First-principles data

InPdRuCa (space group F-43m) by GGA-PBEsol -> formation energy per atom -0.2 eV per atom
PtZrS2Se2 (space group C2/m) by r²SCAN (remark: doubtful: it includes the strain energy of another functional's geometry) -> formation energy per atom -0.9 eV per atom
Rh3Sc3Ge2Si (space group P-62m) by MACE-MPA-0 (machine-learned potential) -> formation energy per atom -1.1 eV per atom
Be4TeS3 (space group Pm) by OFR2 (remark: doubtful: it includes the strain energy of another functional's geometry) -> formation energy per atom -0.8 eV per atom
AlBAsSb (space group R3m) by PET-OMAD-S (machine-learned potential) -> formation energy per atom 0.3 eV per atom
AlZr2Y (space group P4/mmm) by GGA-PBEsol -> formation energy per atom -0.2 eV per atom
Ga2Fe2Ge (space group P-3m1) by HSE (remark: not the ground state) -> formation energy per atom 0.0 eV per atom
BiSbSTeSe (space group Cm) by LDA (remark: doubtful: it includes the strain energy of another functional's geometry) -> formation energy per atom -0.3 eV per atom